Calculated properties

inverse perovskite GeOSr<sub>3</sub> (Pnma) / r²SCAN / electronic permittivity: 11.23 / lowest optical vibration at Γ: 36 cm⁻¹ / highest vibration at Γ, with the longitudinal shift: 363 cm⁻¹